Crystal, Symmetry, Functional, Remark, Highest zone-center phonon [cm⁻¹]
ordered HfS₀.₅Se₀.₅Te, #44, MACE-MPA-0 (machine-learned potential), without LO-TO splitting, 234
NbNiSn, P63/mmc, PET-OMat-S (machine-learned potential), without LO-TO splitting, 226